Sr2AlSi [#160]
functional: r2SCAN+rVV10
ρ: 2.92 g cm⁻³
E_hull (compound itself excluded from the hull): 106 meV/atom
cohesive energy E_c: 3.46 eV atom⁻¹
density of states at the Fermi level: 0.56 per eV per atom

isoferroplatinum (FePt3)
functional: r2SCAN
ρ: 18.17 g cm⁻³
E_hull (compound itself excluded from the hull): -32 meV/atom
cohesive energy E_c: 5.73 eV atom⁻¹
density of states at the Fermi level: 0.73 per eV per atom
experimental value: density = 18.41 g/cm³ (isoferroplatinum, calculated from X-ray cell)